Simulation summary

## zirconium(IV) silicate in I4₁/amd
r²SCAN results
electric field gradient V_zz at Zr: 4.95 ×10²¹ V/m²
EFG asymmetry parameter η at the Zr site: 0.00
magnitude of the Zr quadrupole coupling constant: 21.1 MHz
highest ν_NQR(Zr): 6.32 MHz
electric field gradient V_zz at Si: -2.17 ×10²¹ V/m²
EFG asymmetry parameter η at the Si site: 0.00

## Pd₄TlSb₂As in Imm2
r²SCAN results
electric field gradient V_zz at Tl: -6.70 ×10²¹ V/m²
EFG asymmetry parameter η at the Tl site: 0.43
electric field gradient V_zz at Sb: 3.66 ×10²¹ V/m²
EFG asymmetry parameter η at the Sb site: 0.49
magnitude of the Sb quadrupole coupling constant: 48.1 MHz
highest ν_NQR(Sb): 13.8 MHz

## CsCu₂Se₂ in I4/mmm
r²SCAN results
electric field gradient V_zz at Cs: -6.53 ×10²¹ V/m²
EFG asymmetry parameter η at the Cs site: 0.00
magnitude of the Cs quadrupole coupling constant: 0.542 MHz
highest ν_NQR(Cs): 0.116 MHz
electric field gradient V_zz at Cu: 2.78 ×10²¹ V/m²
EFG asymmetry parameter η at the Cu site: 0.00

## Sr2RhAg in P21/m
r²SCAN results
electric field gradient V_zz at Rh: 4.60 ×10²¹ V/m²
EFG asymmetry parameter η at the Rh site: 0.15
electric field gradient V_zz at Ag: 8.57 ×10²¹ V/m²
EFG asymmetry parameter η at the Ag site: 0.84

## C₁₀H₁₃NO₃ in P-1
r2SCAN+rVV10 results
electric field gradient V_zz at N: -4.58 ×10²¹ V/m²
EFG asymmetry parameter η at the N site: 0.39
magnitude of the N quadrupole coupling constant: 2.26 MHz
highest ν_NQR(N): 1.92 MHz

## Na₃Pb₂US₆ in C2/m
r²SCAN results
electric field gradient V_zz at Pb: 1.75 ×10²¹ V/m²
EFG asymmetry parameter η at the Pb site: 0.64

## Yb₃Pd₂Ga₉ in Immm
r²SCAN results
electric field gradient V_zz at Pd: -1.62 ×10²¹ V/m²
EFG asymmetry parameter η at the Pd site: 0.25
magnitude of the Pd quadrupole coupling constant: 25.8 MHz
highest ν_NQR(Pd): 7.66 MHz

## Cs₂NaInI₆ in Fm-3m
r2SCAN+rVV10 results
electric field gradient V_zz at Cs: 0.00 ×10²¹ V/m²
electric field gradient V_zz at Na: 0.00 ×10²¹ V/m²
electric field gradient V_zz at In: 0.00 ×10²¹ V/m²
electric field gradient V_zz at I: 39.7 ×10²¹ V/m²
EFG asymmetry parameter η at the I site: 0.00
magnitude of the I quadrupole coupling constant: 661 MHz

## LiYAsH in P4/nmm
r²SCAN results
electric field gradient V_zz at As: 4.17 ×10²¹ V/m²
EFG asymmetry parameter η at the As site: 0.00
magnitude of the As quadrupole coupling constant: 31.4 MHz
highest ν_NQR(As): 15.7 MHz
electric field gradient V_zz at H: -0.054 ×10²¹ V/m²
EFG asymmetry parameter η at the H site: 0.00

## K3SbS4 in I-43m
r2SCAN+rVV10 results
electric field gradient V_zz at K: -2.80 ×10²¹ V/m²
EFG asymmetry parameter η at the K site: 0.00
magnitude of the K quadrupole coupling constant: 4.09 MHz
highest ν_NQR(K): 2.04 MHz
electric field gradient V_zz at Sb: 0.00 ×10²¹ V/m²
electric field gradient V_zz at S: 20.2 ×10²¹ V/m²

## Ag₂MgInSe₄ in I-4
r2SCAN+rVV10 results
electric field gradient V_zz at Mg: 0.03 ×10²¹ V/m²
electric field gradient V_zz at In: 0.18 ×10²¹ V/m²
EFG asymmetry parameter η at the In site: 0.00
magnitude of the In quadrupole coupling constant: 3.27 MHz
highest ν_NQR(In): 0.545 MHz
electric field gradient V_zz at Se: 13.1 ×10²¹ V/m²

## titanium(II) bromide in P-3m1
r2SCAN+U+rVV10 results
electric field gradient V_zz at Ti: 4.47 ×10²¹ V/m²
EFG asymmetry parameter η at the Ti site: 0.35
magnitude of the Ti quadrupole coupling constant: 26.7 MHz
highest ν_NQR(Ti): 5.65 MHz
electric field gradient V_zz at Br: 0.90 ×10²¹ V/m²
EFG asymmetry parameter η at the Br site: 0.99

## Zr₂CoGa₂ in C2/m
r²SCAN results
electric field gradient V_zz at Co: 3.93 ×10²¹ V/m²
EFG asymmetry parameter η at the Co site: 0.08
magnitude of the Co quadrupole coupling constant: 39.9 MHz
highest ν_NQR(Co): 8.55 MHz

## Zr4MoC5 in R-3m
r²SCAN results
electric field gradient V_zz at Mo: -8.11 ×10²¹ V/m²
EFG asymmetry parameter η at the Mo site: 0.00
magnitude of the Mo quadrupole coupling constant: 4.32 MHz
highest ν_NQR(Mo): 1.29 MHz

## BaGeO₂S in Cmcm
r²SCAN results
electric field gradient V_zz at S: 13.4 ×10²¹ V/m²
EFG asymmetry parameter η at the S site: 0.10
magnitude of the S quadrupole coupling constant: 22.4 MHz
highest ν_NQR(S): 11.2 MHz

## Zr₂RhGa₂ in P4/mbm
r²SCAN results
electric field gradient V_zz at Zr: -6.20 ×10²¹ V/m²
EFG asymmetry parameter η at the Zr site: 0.22
magnitude of the Zr quadrupole coupling constant: 26.4 MHz
highest ν_NQR(Zr): 7.85 MHz
electric field gradient V_zz at Rh: 3.49 ×10²¹ V/m²
EFG asymmetry parameter η at the Rh site: 0.00

## YIr3Ge2 in P6/mmm
r²SCAN results
electric field gradient V_zz at Y: 0.73 ×10²¹ V/m²
EFG asymmetry parameter η at the Y site: 0.00
electric field gradient V_zz at Ge: -8.75 ×10²¹ V/m²
EFG asymmetry parameter η at the Ge site: 0.00
magnitude of the Ge quadrupole coupling constant: 41.5 MHz
highest ν_NQR(Ge): 6.91 MHz

## Na2Cu2PuSe4 in C2/m
r²SCAN results
electric field gradient V_zz at Na: 0.32 ×10²¹ V/m²
EFG asymmetry parameter η at the Na site: 0.64
magnitude of the Na quadrupole coupling constant: 0.815 MHz
highest ν_NQR(Na): 0.434 MHz
electric field gradient V_zz at Cu: 1.14 ×10²¹ V/m²
EFG asymmetry parameter η at the Cu site: 0.67

## Zr₂TaAg in Pmmm
r²SCAN results
electric field gradient V_zz at Zr: 2.36 ×10²¹ V/m²
EFG asymmetry parameter η at the Zr site: 0.91
magnitude of the Zr quadrupole coupling constant: 10.0 MHz
highest ν_NQR(Zr): 2.70 MHz
electric field gradient V_zz at Ta: 25.1 ×10²¹ V/m²
EFG asymmetry parameter η at the Ta site: 0.74

## La₆NiGe₂ in P-62m
r²SCAN results
electric field gradient V_zz at Ni: 4.66 ×10²¹ V/m²
EFG asymmetry parameter η at the Ni site: 0.00
magnitude of the Ni quadrupole coupling constant: 18.2 MHz
highest ν_NQR(Ni): 9.12 MHz
electric field gradient V_zz at Ge: -1.43 ×10²¹ V/m²
EFG asymmetry parameter η at the Ge site: 0.00

## HfTi₂C in Cmmm
r²SCAN results
electric field gradient V_zz at Hf: -26.0 ×10²¹ V/m²
EFG asymmetry parameter η at the Hf site: 0.27
magnitude of the Hf quadrupole coupling constant: 2117 MHz
highest ν_NQR(Hf): 450 MHz
electric field gradient V_zz at Ti: 6.93 ×10²¹ V/m²
EFG asymmetry parameter η at the Ti site: 0.29

## VNi5Ir6 in Immm
r²SCAN results
electric field gradient V_zz at V: -1.15 ×10²¹ V/m²
EFG asymmetry parameter η at the V site: 0.01
magnitude of the V quadrupole coupling constant: 1.45 MHz
highest ν_NQR(V): 0.311 MHz

## Cs2PtBr3Cl in Amm2
r2SCAN+rVV10 results
electric field gradient V_zz at Cs: -4.76 ×10²¹ V/m²
EFG asymmetry parameter η at the Cs site: 0.95
magnitude of the Cs quadrupole coupling constant: 0.395 MHz
highest ν_NQR(Cs): 0.076 MHz
electric field gradient V_zz at Cl: 19.2 ×10²¹ V/m²
EFG asymmetry parameter η at the Cl site: 0.19

## La₂Ru₂In in C2/c
r²SCAN results
electric field gradient V_zz at La: 16.2 ×10²¹ V/m²
EFG asymmetry parameter η at the La site: 0.67
magnitude of the La quadrupole coupling constant: 80.8 MHz
highest ν_NQR(La): 16.5 MHz
electric field gradient V_zz at Ru: 9.16 ×10²¹ V/m²
EFG asymmetry parameter η at the Ru site: 0.95

## Zn₂SeS in P-4m2
r²SCAN results
electric field gradient V_zz at S: -1.47 ×10²¹ V/m²
EFG asymmetry parameter η at the S site: 0.00
magnitude of the S quadrupole coupling constant: 2.47 MHz
highest ν_NQR(S): 1.23 MHz

## Sr₄Ag₅Zn₂ in P2/m
r²SCAN results
electric field gradient V_zz at Zn: 4.37 ×10²¹ V/m²
EFG asymmetry parameter η at the Zn site: 0.12
magnitude of the Zn quadrupole coupling constant: 12.9 MHz
highest ν_NQR(Zn): 3.86 MHz

## C₁₅H₁₅NO₄S in P-1
r2SCAN+rVV10 results
electric field gradient V_zz at N: -7.34 ×10²¹ V/m²
EFG asymmetry parameter η at the N site: 0.32
magnitude of the N quadrupole coupling constant: 3.63 MHz
highest ν_NQR(N): 3.01 MHz
electric field gradient V_zz at S: 7.92 ×10²¹ V/m²
EFG asymmetry parameter η at the S site: 0.15

## BaPbCd₂F₈ in I-4m2
r²SCAN results
electric field gradient V_zz at F: -3.70 ×10²¹ V/m²
EFG asymmetry parameter η at the F site: 0.71

## Sr6Bi2AsSe in P21/c
r2SCAN+rVV10 results
electric field gradient V_zz at Bi: -15.3 ×10²¹ V/m²
EFG asymmetry parameter η at the Bi site: 0.67
magnitude of the Bi quadrupole coupling constant: 156 MHz
highest ν_NQR(Bi): 25.0 MHz
electric field gradient V_zz at As: -5.22 ×10²¹ V/m²
EFG asymmetry parameter η at the As site: 0.88

## Cs₂CaVCl₆ in Fm-3m
r2SCAN+U+rVV10 results
electric field gradient V_zz at Cs: 0.00 ×10²¹ V/m²
electric field gradient V_zz at Ca: 0.00 ×10²¹ V/m²
electric field gradient V_zz at V: 0.006 ×10²¹ V/m²
EFG asymmetry parameter η at the V site: 0.00
magnitude of the V quadrupole coupling constant: 0.0070 MHz
highest ν_NQR(V): 0.0015 MHz

## Cu₄Au₂Zn in I4/mmm
r²SCAN results
electric field gradient V_zz at Cu: 2.75 ×10²¹ V/m²
EFG asymmetry parameter η at the Cu site: 0.56
magnitude of the Cu quadrupole coupling constant: 14.6 MHz
highest ν_NQR(Cu): 7.69 MHz
electric field gradient V_zz at Zn: 2.36 ×10²¹ V/m²
EFG asymmetry parameter η at the Zn site: 0.00

## BaNi₂Al in Pmmn
r²SCAN results
electric field gradient V_zz at Ba: -15.8 ×10²¹ V/m²
EFG asymmetry parameter η at the Ba site: 0.30
magnitude of the Ba quadrupole coupling constant: 90.2 MHz
highest ν_NQR(Ba): 45.8 MHz
electric field gradient V_zz at Ni: 4.49 ×10²¹ V/m²
EFG asymmetry parameter η at the Ni site: 0.51